| formula | system | method | remark | result |
|---|---|---|---|---|
| ZrBr4 adsorbed on Al-terminated D023-ZrAl3(110) | - | optB88-vdW//rev-vdW-DF2 | the same calculation in rev-vdW-DF2 missed its lab check | surface binding energy of the adsorbate, E_b (negative if bound) -2.50 eV; formation energy E_f with respect to solid zirconium and gaseous HBr and H2 -8.33 eV |
| MoF6 bound to hydroxylated monoclinic HfO2(001), areal density of bridging OH 7.6/nm² | molecularly adsorbed at 0.95 per nm² | HSE06-D3//r2SCAN+rVV10 | not checked against measurements; at best metastable, as a reacted form is lower in r2SCAN+rVV10 | adsorption energy, negative when adsorption is favourable -1.53 eV |
| Ni(Me-amd)2 adsorbed on Al/Ni-terminated NiAl(110) precovered with 5.5 C2H5 per nm² | 1.64 nm² cell, Me-amd: N,N'-dimethylacetamidinate | optB88-vdW//rev-vdW-DF2 | the same calculation in rev-vdW-DF2 missed its lab check on clean surfaces; the layer rearranges into a lower form than its reference | surface binding energy of the adsorbate, E_b (negative if bound) -1.10 eV |
| H2 on the (111) face of iridium precovered by N,N′-dimethylacetamidinate at 2.5 per nm² | 1.61 nm² cell, Me-amd: N,N'-dimethylacetamidinate | RPBE//rev-vdW-DF2 | the same calculation in rev-vdW-DF2 missed its lab check on clean surfaces | surface binding energy of the adsorbate, E_b (negative if bound) 0.05 eV |
| RuCl4* on Cl-precovered Ru(0001), 5.9 Cl nm⁻² | slab cell with a surface area of 1.02 nm² | r2SCAN+rVV10//rev-vdW-DF2 | the same calculation in rev-vdW-DF2 missed its lab check on clean surfaces; an adsorbed state may be short-lived; may be bound too weakly, as this method favours another spin | surface binding energy of the adsorbate, E_b (negative if bound) -3.09 eV |
| Ni(iPr-amd)2 adsorbed on Ni/Si-terminated NiSi(111) precovered with 1.3 N(CH3)2 per nm² | 1.54 nm² cell, iPr-amd: N,N'-diisopropylacetamidinate | rev-vdW-DF2 | this method missed its lab check on clean surfaces; the layer rearranges into a higher form than its reference, and a lower one may exist | surface binding energy of the adsorbate, E_b (negative if bound) -2.91 eV; adsorption energy relative to that on the clean surface (positive = destabilized) 0.65 eV |
| CH3CHCH2* on Si-terminated IrSi(011) (b < a < c) at a preadsorbed Si coverage of 15.3 nm⁻² | slab cell with a surface area of 1.57 nm² | RPBE//rev-vdW-DF2 | the same calculation in rev-vdW-DF2 missed its lab check on clean surfaces; the surface itself rearranges; the layer is metastable | surface binding energy of the adsorbate, E_b (negative if bound) -1.02 eV; adsorption energy relative to that on the clean surface (positive = destabilized) -0.77 eV |
| SiH2(NEt2)2 adsorbed on fluorinated rutile TiO2(110), with 5.2 terminal F and 5.2 bridging F per nm² | coverage 0.65 per nm², intact | HSE06-D3//r2SCAN+rVV10 | not checked against measurements; the program warned about an electronic state; the gap nearly closes, so it's sensitive to the cell and method; depends on the slab's thickness; the surface is metastable, as it has a lower form; at best metastable, as a reacted form is lower in r2SCAN+rVV10 | adsorption energy, negative when adsorption is favourable -1.02 eV |
| Al(CH3)3 adsorbed on the PF3-precovered (3.0 nm⁻²), Al/Rh-terminated RhAl(110) surface | slab cell with a surface area of 1.01 nm² | r2SCAN+rVV10//rev-vdW-DF2 | the same calculation in rev-vdW-DF2 missed its lab check on clean surfaces; a bond is so stretched that an adsorbate may be little more than its pieces; an adsorbed state may be short-lived | surface binding energy of the adsorbate, E_b (negative if bound) -1.56 eV; adsorption energy relative to that on the clean surface (positive = destabilized) 0.11 eV |
| SiMe3(NHSiMe3) adsorbed on bare bixbyite Y2O3(111) | coverage 0.52 per nm², intact | RPBE-D3//r2SCAN+rVV10 | not checked against measurements | adsorption energy, negative when adsorption is favourable -1.41 eV |
| MeOH adsorbed on fluorinated hexagonal La2O3(0001), with 15.0 F per nm² | coverage 0.83 per nm², intact | ωB97M-V//r2SCAN+rVV10 | not checked against measurements; one of several forms of this termination; the surface is metastable, as it has a lower form; a bond of the surface opens | adsorption energy, negative when adsorption is favourable -0.85 eV |
| pyridine adsorbed on Cu(100), with half a layer of Cl in fourfold hollows (c(2×2)) | molecularly adsorbed at 0.99 per nm² | r2SCAN+rVV10 | not checked against measurements | adsorption energy, negative when adsorption is favourable -0.36 eV |
| Ta(CH3)3Cl2 adsorbate on Al-terminated Al3Ta(110) bearing 7.2 Cl atoms nm⁻² | slab cell with a surface area of 1.4 nm² | r2SCAN+rVV10//rev-vdW-DF2 | the same calculation in rev-vdW-DF2 missed its lab check on clean surfaces; the surface itself rearranges; the layer rearranges into a lower form than its reference; the layer has a lower arrangement that the search missed; may include a further rebuilding of the surface | surface binding energy of the adsorbate, E_b (negative if bound) -0.83 eV; adsorption energy relative to that on the clean surface (positive = destabilized) -0.27 eV |
| WF6 on GaN(0001) with 75% of the top-layer Ga atoms bonded to H | molecularly adsorbed at 0.95 per nm² | HSE06-D3//r2SCAN+rVV10 | not checked against measurements; the slab has an unscreened polarization field; a bond of the surface opens | adsorption energy, negative when adsorption is favourable -0.93 eV |
| Ti(NMe2)4 adsorbed on Si(110), with one H on each top Si atom | molecularly adsorbed at 0.80 per nm² | r2SCAN+rVV10 | not checked against measurements | adsorption energy, negative when adsorption is favourable -0.56 eV |
| O2 adsorbed on Ge(111), with one H on each top Ge atom | coverage 0.80 per nm², intact | r2SCAN+rVV10 | not checked against measurements; at best metastable, as a reacted form is lower in r2SCAN+rVV10 | adsorption energy, negative when adsorption is favourable -0.07 eV |
| AlCl3 adsorbed on Al-terminated RuAl(100) precovered with 16.7 O per nm² | 1.07 nm² cell | rev-vdW-DF2 | this method missed its lab check on clean surfaces; the surface itself rearranges; the layer rearranges into a lower form than its reference; it may split as it lands; the layer has a lower arrangement that the search missed | surface binding energy of the adsorbate, E_b (negative if bound) -3.05 eV |
| NO adsorbed on a free monolayer of WSe2 | coverage 0.66 per nm², intact | ωB97M-V//r2SCAN+rVV10 | not checked against measurements | adsorption energy, negative when adsorption is favourable -0.12 eV |